First-principles data

## cubic diamond (carbon), substitutional Mn, charge 0, spin 1/2, about D2d symmetry, nucleus: C with 4 C at 1.54 to 1.55 Å, 2.96 Å from the atom with the most spin, mean of 8 alike
HSE results
¹³C isotropic hyperfine parameter a_iso: -1.31 MHz
¹³C anisotropic hyperfine parameter b (A∥ = a + 2b): 0.83 MHz
local spin population from Voronoi analysis: -0.001 electrons
site-projected net spin of p character (PAW sphere): -0.001 electrons

## near-interface Ge dangling-bond defect backed by one Ge and two Si at SiO₂ on relaxed Si₀.₂₅Ge₀.₇₅(001), 0.9 Å into the Si0.25Ge0.75 from interface 1, total charge 0, reaction: Ge• + HF → Ge-F + H
RPBE + transition-state theory with a kT/h prefactor results
remark: one path at one site in one model; the released atom ends up bonded, not free; an end point may not be fully relaxed; not checked against measurements
log10(kf/s⁻¹) with zero-point energy correction at 125 °C: 1.2
log10(kf/s⁻¹) with zero-point energy correction at 400 °C: 6.2

## gaseous MgCl(OiPr), name: chloro(isopropoxo)magnesium
G0W0@ωB97X-D3(BJ)//ωB97X-D3(BJ) results
remark: not checked against measurements
ionization energy of occupied level 8, counted from the highest, degenerate levels grouped: 15.3 eV
ionization energy of occupied level 9, counted from the highest, degenerate levels grouped: 16.1 eV
ionization energy of occupied level 10, counted from the highest, degenerate levels grouped: 19.1 eV
ionization energy of occupied level 11, counted from the highest, degenerate levels grouped: 22.4 eV
ionization energy of occupied level 12, counted from the highest, degenerate levels grouped: 24.1 eV
ionization energy of occupied level 13, counted from the highest, degenerate levels grouped: 24.2 eV

## clean RuO₂(110) surface, ordered monolayer of the carboxylic acid C5H10O2 (R-COOH → RCOO* + H*, R = butyl, H* on a surface anion), 2-molecule cell, 3.4 molecules/nm²
rev-vdW-DF2 results
remark: r2SCAN+rVV10's magnetism here may be an artefact; without spin, though the layer may be magnetic
number of gauche defects in the chains: 0 per cell
mean number of surface anchoring bonds: 1.5 per molecule
average O–Ru bond length (molecule–surface): 2.08 Å

## MgAl2O4 spinel (Fd-3m), Ti on Al's site
r²SCAN results
nearest-neighbour distance dNN of Ti (neighbour: O), charge -1: 2.12 Å
titanium displacement from the lattice site in the -1 charge state: 0.00 Å

## H diffusion along the Σ13 (31-40)[0001] symmetric tilt grain boundary in hcp Ru
GGA-PBEsol results
remark: the same calculation in r2SCAN missed its lab check
H_i migration barrier, [0001] direction: 0.24 eV
H_i migration barrier, [57̄20] direction: 0.86 eV

## germanium-I, Zn at an interstitial site, at the measured lattice, charge +1, spin 1/2, about Td symmetry, nucleus: Ge with 4 Ge at 2.45 to 2.51 Å and 1 Zn at 2.57 Å, 2.57 Å from the atom with the most spin, mean of 4 alike
r2SCAN on HSE06 geometries results
remark: probably depends on the cell's size
local spin population from Voronoi analysis: 0.017 electrons

## luzonite Ga3AlAs4 (P-43m), Si on Al's site, an ordered alloy, with the pure elements as reservoirs
r2SCAN with HSE06 band edges results
remark: not checked against measurements
midgap formation energy: 1.33 eV
preferred defect charge q with the electron chemical potential at mid-gap: 1 e

## Zr₂Al₂O₇ with an amorphous structure, one Ar atom, at one cell's bottleneck, in a ring of 4 Al, 1 Zr and 5 O atoms, centred 1.76 Å from the nearest atom of the undisturbed glass, closest contact Ar to O 2.34 Å
r2SCAN+rVV10 results
remark: a learned potential made the glass; bonds of the glass change; a lower path may be missing
jump distance: 6.3 Å
largest net atomic displacement in the glass network on barrier crossing: 0.7 Å
activation energy for that single hop out of the shallower well (coarser computational settings): 2.47 eV
ETS − E(deeper site) for that single hop at coarser settings: 3.47 eV

## the reaction HCOOH* → HCO* + OH* on Rh(111) precovered with 2.5 Me-amd per nm², 1.57 nm² cell, Me-amd: N,N'-dimethylacetamidinate
harmonic transition-state theory on r2SCAN+rVV10//rev-vdW-DF2 results
remark: the same calculation in rev-vdW-DF2 missed its lab check on clean surfaces' barriers; the barrier may be too high, as the path starts above the reactants' lowest state; any barrier to entering the layer is left out; the slab's lower magnetic state isn't used
log10 of the reactive sticking probability at 300 °C, assuming no blocking by the layer: 0.0

## dinickel silicide (Pnma), Re impurity, Δμi ≤ 0 and vacancy E_f ≥ 0 as the only bounds on the rich limits, no limits from other compounds
PBEsol on r2SCAN geometries results
remark: the same calculation in r2SCAN missed its lab check
equilibrium Ea for Ni-vacancy-assisted diffusion from the ground-state site, Ni-rich: 2.91 eV
activation energy for Ni-vacancy-mediated diffusion at equilibrium under Si-rich conditions, referenced to the most stable site: 1.97 eV

## glassy Ga₂O₃, Ga atom (bonded to 5 O; 3.07 Å from the defect) at an O vacancy (charge +2; the missing O was bonded to 3 Ga; nearest metals Ga at 2.4 Å, Ga at 2.5 Å, Ga at 2.7 Å, Ga at 3.1 Å and Ga at 3.7 Å)
HSE06 on r2SCAN geometries results
remark: such values missed their lab check; a learned potential made the glass; includes a lasting rearrangement of the glass
⁷¹Ga quadrupole coupling C_Q (eQV_zz/h): -29.2 MHz

## zinc-blende ZnSe (F4̄3m), substitutional P impurity at the Se site, most stable geometry for each charge state
DD-r2SCAN results
remark: not checked against measurements
minimum principal component of the elastic dipole tensor for q = 0 (positive = expansive): -4.3 eV
intermediate principal elastic dipole component, charge 0 (sign convention: positive = expansive): -0.1 eV
largest eigenvalue of the defect force-dipole tensor at charge 0 (positive when the defect expands the lattice): -0.1 eV

## gas-phase proton-transfer reaction Ti(OH)₃I + H₂O → Ti(OH)₄ + HI
transition-state theory with Eckart tunneling on CCSD(T)//ωB97X-D3(BJ) results
remark: the same calculation in ωB97M-V missed its lab check on rates; its basis overbinds saddles with such heavy atoms, so the barrier is probably too low
log10(k∞/cm³ molecule⁻¹ s⁻¹) at 100 °C: -16.6
log10(k∞/cm³ molecule⁻¹ s⁻¹) at 200 °C: -16.0
log10(k∞/cm³ molecule⁻¹ s⁻¹) at 300 °C: -15.6
log10(k∞/cm³ molecule⁻¹ s⁻¹) at 400 °C: -15.3

## a single F adatom on bare TaC(100)
r2SCAN+rVV10 results
remark: this method missed its lab check on barriers
hopping barrier along the easiest diffusion direction: 1.208 eV

## hydroxylated α-Al₂O₃(0001), with 15.3 bridging OH per nm², reaction O-H* + SnMe4 → O-SnMe3* + CH4 (first ligand exchange), simulation cell of area 1.37 nm²
r2SCAN+rVV10 results
ZPE contribution to Ea (from the adsorbed state): -0.16 eV
zero-point energy correction to the transition-state energy relative to the separated reactants: -0.15 eV
zero-point energy correction to the adsorption energy before reaction: 0.00 eV
zero-point contribution to the reaction energy, with reactants and products each at infinite separation: -0.06 eV

## rutile tin dioxide, substitutional Cd impurity at the Sn site, charge -1, spin 1/2, about C2h symmetry, nucleus: Sn with 6 O at 2.04 to 2.07 Å, 2.04 Å from the atom with the most spin, mean of 2 alike
r2SCAN on HSE06 geometries results
local spin population from Voronoi analysis: -0.001 electrons

## 4H-SiC(0001), with one OH on each top Si atom, ordered monolayer of the aminosilane C15H33NSi (O-H* + R-SiMe2(NMe2) → O-SiMe2R* + HNMe2, R = undec-10-enyl), 2.44 molecules per nm², 1 per cell
rev-vdW-DF2 results
remark: on the hexagonally stacked one of this polytype's two terraces
number of gauche defects in the chains: 0 per cell
mean number of surface anchoring bonds: 1 per molecule
d(Si_mol–O_surf): 1.68 Å

## the gas-phase dissociation Hf(OMe)4(thf)⁺ → Hf(OMe)3(thf)⁺ + OCH3, thf: tetrahydrofuran
ωB97M-V//ωB97X-D3(BJ) results
remark: not checked against measurements
ΔE of dissociation at 0 K: 0.96 eV

## fcc Ir Σ3(111)[11̄0] symmetrical tilt grain boundary with Ru solute, in the boundary plane on an Ir site, 1 solute per 0.77 nm²
r²SCAN results
remark: this method missed its lab check
solute segregation energy, referenced to a substitutional site in bulk Ir (negative values favour segregation): -0.04 eV

## gas-phase proton-transfer reaction BBr₂NH₂ + NH₃ → BBr(NH₂)₂ + HBr
ωB97X-D3(BJ) results
ΔS‡ (298 K, 1 bar, singlet path, vs. separated reactants): -143.3 J/(mol K)
zero-point vibrational energy contribution to the enthalpy of activation from separated reactants along the singlet path: 8.3 kJ mol⁻¹

## Cl-terminated Si(100)-(2×1), one Cl per dimer atom, etch step (*O)(*Si)(*SiCl)SiCl + Cl(g) → Si-Cl-Si, with the radical bridging the two atoms whose bond has parted (Cl• breaking the Si-Si dimer bond; O inserted in one of its back bonds), cell area 1.18 nm²
HSE06-D3(BJ)//r2SCAN+rVV10 results
remark: not checked against measurements; its electronic state is in doubt; without the halogen atom's spin-orbit coupling
product energy with respect to the separated reactants: -1.43 eV

## zinc-blende SiGe, substitutional Cr impurity at the Si site, an ordered alloy, charge -1, spin 3/2, about C3v symmetry, nucleus: Si with 4 Ge at 2.37 to 2.41 Å, 3.87 Å from the atom with the most spin, mean of 3 alike
r2SCAN on HSE06 geometries results
remark: may be spin-contaminated
local spin population from Voronoi analysis: -0.001 electrons

## hexagonal ZnO (P63mc) in which Lu substitutes for 1.39% of the Zn (dopant concentration 5.9×10²⁰ cm⁻³), neutral dopants in a periodic supercell, undoped r2SCAN lattice parameters, without SOC
LAK on r2SCAN geometries results
remark: the same calculation in HSE06 missed its lab check
Fermi level relative to the valence band maximum: 2.310 eV
increase in the optical absorption threshold energy: 0.936 eV
optical effective mass of electrons m*_opt: 0.400 m_e
bare free-carrier plasmon energy: 1.42 eV

## vacant oxygen site near the boundary between (001)-oriented SnO and its amorphous Al₂O₃ overlayer, 3-coordinate site (bonded to Al) in a-Al₂O₃, 6.1 Å away from interface 2, electron chemical potential at the SnO VBM, O₂ molecules as reservoir
r2SCAN+rVV10 results
remark: one site in one model; not checked against measurements
defect formation energy E_f for q = +1: 6.55 eV

## RhSi (Pnma), Cr on Rh's site, rich limits set by the pure elements or spontaneous vacancies, ignoring other compounds
optB86b-vdW on r2SCAN geometries results
remark: not checked against measurements
dissolution energy of Cr from bulk Cr (Rh-rich): 1.64 eV
dissolution energy of Cr from bulk Cr (Si-rich): 0.07 eV

## HI adsorbed on Ru/Si-terminated CsCl-type RuSi(110) precovered with 5.1 I per nm², 0.97 nm² cell
rev-vdW-DF2 results
smallest bond length between I of the adsorbate and Ru of the surface: 2.77 Å
r(I–H) within the adsorbate: 1.68 Å

## 3C-gallium phosphide, H at an interstitial site next to a substitutional N impurity at the P site, q = 0, S = 1/2, approximately C_3v symmetry
HSE results
total gallium spin population: 0.47 electrons
total hydrogen spin population: 0.21 electrons
total nitrogen spin population: 0.08 electrons
total phosphorus spin population: 0.24 electrons

## gallium zinc oxide (amorphous, 5 Ga per 1 Zn), O atom (bonded to 3 Ga; 2.67 Å from the defect) at an O vacancy holding one H (charge -1; as H on metal; the missing O was bonded to 3 Ga; nearest metals Ga at 1.5 Å, Ga at 1.5 Å, Ga at 1.8 Å, Ga at 3.3 Å and Ga at 3.5 Å)
r²SCAN results
remark: such values missed their lab check; a learned potential made the glass; metals trap two of the electrons
C_Q (e²qQ/h) of ¹⁷O: 6.43 MHz
electric field gradient asymmetry parameter: 0.49

## clean NiSi(010) surface (indexed in Pnma with b as the shortest axis), Cl atom (in Cl3Nb; bonded to Nb, and to Si of the surface; Cl-Nb 2.54 Å, Cl-surface Si 2.28 Å) of reacted NbCl5 (split into Cl3Nb (on Ni and Si), Cl (on Si) and Cl (on Ni and Si)), surface coverage 0.89 nm⁻²
RPBE ΔSCF on r2SCAN+rVV10 geometries results
remark: its lab check passed, but had no case like this; the thin slab distorts; the surface is metastable, as it has a lower form; other products may be lower
EB(Cl 2p3/2) (EF = 0, calibrated to one experimental line): 198.88 eV

## melt-quenched amorphous InGaZnO₄ (quench rate 3 K/ps), Ga atom (bonded to 4 O; 2.78 Å from the defect) at an O vacancy with one H 2.9 Å away (charge -1; as H on metal; the missing O was bonded to 3 In; the metals nearest to the vacant site are In at 1.9 Å, In at 1.9 Å, In at 2.0 Å, Zn at 2.9 Å and Ga at 3.5 Å)
HSE06 on r2SCAN geometries results
remark: such values missed their lab check; a learned potential made the glass; metals trap two of the electrons, and in HSE06 such forms are almost never as stable as charge +1; includes a lasting rearrangement of the glass
⁷¹Ga quadrupole coupling C_Q (eQV_zz/h): 16.8 MHz

## the reaction Al(C2H5)(dmap)* → Al(C2H5)* + dmap* on Al/Cu-terminated θ-CuAl2(101), dmap: 1-dimethylamino-2-propoxide
harmonic transition-state theory on rev-vdW-DF2 results
remark: this method missed its lab check on barriers
log10 of the forward rate constant in s⁻¹ at 200 °C: -1.1
log10 of the forward rate constant in s⁻¹ at 300 °C: 1.5
log10 of the forward rate constant in s⁻¹ at 400 °C: 3.4
log₁₀(k_−1/s⁻¹), reverse step, per site with θ = 1 for each reacting adsorbate, T = 300 °C: 4.6